1. Ni$_5$Co (#187): r2SCAN meta-GGA ε′(633 nm) -14, ε″(633 nm) 24
2. Ag$_2$KCs$_2$Br$_7$ (#139): r2SCAN+rVV10 ε′(633 nm) -0.05, ε″(633 nm) 1.1
3. GaAg$_2$Sr (#194): r2SCAN meta-GGA ε′(633 nm) -5.3, ε″(633 nm) 5.2
4. Ba3Pd4Ge2 (C2/m): r2SCAN meta-GGA ε′(633 nm) 0.22, ε″(633 nm) 11
5. RuNi$_3$Y$_2$ (#166): r2SCAN meta-GGA ε′(633 nm) -4.7, ε″(633 nm) 23
6. Ir$_5$Sc (#65): r2SCAN meta-GGA ε′(633 nm) -3.9, ε″(633 nm) 41
7. Sc2Rh3Al (Cmmm): r2SCAN meta-GGA ε′(633 nm) -2.6, ε″(633 nm) 15
8. RhMn$_2$N (#160): r2SCAN meta-GGA ε′(633 nm) -4.9, ε″(633 nm) 19
9. Cu$_4$NaSb$_2$ (#166): r2SCAN meta-GGA ε′(633 nm) 10, ε″(633 nm) 11
10. HfZrNi2Cu2In2 (P-4m2): r2SCAN meta-GGA ε′(633 nm) 1.0, ε″(633 nm) 13
11. In$_2$Pt$_8$As (#123): r2SCAN meta-GGA ε′(633 nm) -7.7, ε″(633 nm) 36
12. CuPdLa (#12): r2SCAN meta-GGA ε′(633 nm) 2.1, ε″(633 nm) 15
13. ZnPd$_4$Sc$_5$ (#123): r2SCAN meta-GGA ε′(633 nm) -5.1, ε″(633 nm) 6.8
14. Ti3Mn2Pt (P4/mmm): r2SCAN meta-GGA ε′(633 nm) 10, ε″(633 nm) 32
15. RhSrP (#198): r2SCAN meta-GGA ε′(633 nm) 3.6, ε″(633 nm) 17
16. Sc2ZnAl3 (Fmmm): r2SCAN meta-GGA ε′(633 nm) 0.93, ε″(633 nm) 19